Simulation summary

At the r²SCAN0 level, a V_Se^{0} center (site 1 of 3) in Mo4SSe3Te4 (Pm, #6) (24 atoms/cell) shows a calculated widest gap near the Fermi level of 1.012 eV and a calculated gap between filled and empty levels of 1.012 eV. At the PBE level, alpha-ZnP2(001) surface (13.8 Å thick) shows an electron affinity of 3.5 eV. At the revPBE level, ReMoS3Se (Pm, #6) shows a density of states within about 0.4 eV of the Fermi level of 0.413 states/eV per atom. At the WC level, Cu6PtPd (Fm-3m, #225) shows a density of states within about 0.4 eV of the Fermi level of 0.407 states/eV per atom. At the PBEsol level, cinnabar CdTe(10-10) surface (P3_121, #152) (9.1 Å thick) shows a surface energy of 0.4 J/m². According to rev-vdW-DF2, chalcopyrite GaAgS2(110) surface (I-42d, #122) (6.0 Å thick) has an ionization potential of 6.1 eV. At the PBEsol+D3(BJ) level, a sheet of BiSbSTe2 (R3m) (3 layers) (remark: doubtful) shows an electron affinity of 3.9 eV. At the r2SCAN level, Cd5S4Se(11-20) surface (R3m, #160) (4.2 Å thick) shows an electron affinity of 3.7 eV.